Simulation summary

- low-density amorphous InGaZnO4 (4.75 g/cm³), O atom (bonded to 2 In and 1 Zn; 2.17 Å from the defect) at an O vacancy (charge +2; the missing O was bonded to 3 In and 1 Ga; nearest metals In at 2.0 Å, Ga at 2.2 Å, In at 2.4 Å, In at 2.8 Å and Zn at 3.5 Å): HSE06 on r2SCAN geometries (remark: such values missed their lab check; a learned potential made the glass) quadrupole coupling C_Q of ¹⁷O 4.97 MHz